{"compound": "GaAlSTeSe", "space_group": "P1", "method": "PBEsol+D3", "enthalpy of mixing ΔH_mix from the Cc end members GaAlSSe2 and GaAlSTe2 [meV atom⁻¹]": 8.166}
{"compound": "Ga2Al2S2TeSe3", "space_group": "P1", "method": "MS2", "remark": "doubtful: it includes the strain energy of another functional's geometry", "enthalpy of mixing ΔH_mix from the Cc end members GaAlSSe2 and GaAlSTe2 [meV atom⁻¹]": 3.356}